Simulation summary

formula  system  functional  remark  energy of the transition state relative to the gas-phase reactant [eV]
reaction Ru(PhEt)(chd)* → Ru(cyclo[C(CHCH3)CHCHCHCHCH])(chd)* + H* on Ru(0001) precovered with 3.8 NH per nm²  1.59 nm² cell, PhEt: ethylbenzene, chd: 1,3-cyclohexadiene  RPBE//rev-vdW-DF2  any barrier to entering the layer is left out  1.74